reaction Ru(EtCp)(dmpd)* → Ru(CH3C(CH)CHC(CH2)CH3)(EtCp)* + H* on Ru(10-15), dmpd: 2,4-dimethylpentadienyl / harmonic transition-state theory on optB88-vdW//rev-vdW-DF2 (remark: the same calculation in rev-vdW-DF2 missed its lab check on barriers) / log10 of the forward rate coefficient in s⁻¹ at 200 °C 10.0 / log10 of the forward rate coefficient in s⁻¹ at 300 °C 10.5 / log10 of the forward rate coefficient in s⁻¹ at 400 °C 10.9 / log10 kb (s⁻¹ per site, unit coverages) at 300 °C -2.4 / log10 of the probability of reaction per surface impingement from the gas at 300 °C 0.0
MoO2I2* → MoOI2* + O* on Mo(110) precovered with 23.2 B/nm², cell cross-section 1.12 nm^2 / harmonic transition-state theory on RPBE//rev-vdW-DF2 (remark: the path may rise further; only an estimate, as no saddle converged; may be too fast, as any rise to the separated fragments isn't counted) / log10 of the forward rate coefficient in s⁻¹ at 200 °C 7.7 / log10 of the forward rate coefficient in s⁻¹ at 300 °C 8.5 / log10 of the forward rate coefficient in s⁻¹ at 400 °C 9.0 / log10 of the probability of reaction per surface impingement from the gas at 300 °C -6.0
dissociation of adsorbed BHOC(CH3)(CHC(CH3)(O)) into acac* and BH* on Rh(211), acac: acetylacetonate / harmonic transition-state theory on rev-vdW-DF2 (remark: this method missed its lab check on barriers; a bond is so stretched that an adsorbate may be little more than its pieces; further bonds break past the saddle) / log10 of the forward rate coefficient in s⁻¹ at 200 °C 7.3 / log10 of the forward rate coefficient in s⁻¹ at 300 °C 8.2 / log10 of the forward rate coefficient in s⁻¹ at 400 °C 8.9
CHC(O)CF2O(a) → CHC(CF2)O(a) + O(a) on the Cu(111) facet / harmonic transition-state theory on r2SCAN+rVV10//rev-vdW-DF2 (remark: the same calculation in rev-vdW-DF2 missed its lab check on barriers) / log10 of the forward rate coefficient in s⁻¹ at 200 °C -4.7 / log10 of the forward rate coefficient in s⁻¹ at 300 °C -1.6 / log10 of the forward rate coefficient in s⁻¹ at 400 °C 0.7 / log10 kb (s⁻¹ per site, unit coverages) at 300 °C 10.4